Compound & Symmetry & Case & Method & Remark & Surface energy [J/m2] \\
\hline
YSc$_{3}$Ni$_{4}$(10-10) slab & R-3m, no. 166 & 5.1 Å slab & GGA-PBEsol & - & 1.54 \\
LaO$_{2}$(010) slab & Amm2, no. 38 & 7.4 Å slab & TM & doubtful: it includes the strain energy of another functional's geometry & 1.27 \\